[HISS + transition-state theory with a kT/h prefactor] As dangling bond with mixed Al/Ga/In back bonds (one of each) near the As-terminated In0.5Ga0.5As(001)/Al2O3 interface, 1.1 Å into the In0.5Ga0.5As from interface 1, the upper As-terminated (001) face of In0.5Ga0.5As against Al2O3, total charge 0, reaction: As• + H2 → As-H + H (remark: one path at one site in one model; the released atom ends up bonded, not free; more than one step, with one saddle converged; not checked against measurements): base-10 logarithm of the zero-point-corrected forward rate in s⁻¹ at 125 °C = 3.2, base-10 logarithm of the zero-point-corrected forward rate in s⁻¹ at 400 °C = 7.4, log10 of the ZPE-corrected reverse rate constant in s⁻¹ at 125 °C = -1.7, log10 of the ZPE-corrected reverse rate constant in s⁻¹ at 400 °C = 4.5
[HISS + transition-state theory with a kT/h prefactor] an O vacancy near the interface of monoclinic HfO2(001) on amorphous SiO2, 6.0 Å into the amorphous SiO2 from interface 1, total charge 0, reaction: Si-Si + H2 → Si-H + H-Si (remark: one path at one site in one model; an end point may not be fully relaxed; the path dips below its start; the reactants have a lower arrangement; not checked against measurements): base-10 logarithm of the zero-point-corrected forward rate in s⁻¹ at 125 °C = -21.1, base-10 logarithm of the zero-point-corrected forward rate in s⁻¹ at 400 °C = -7.0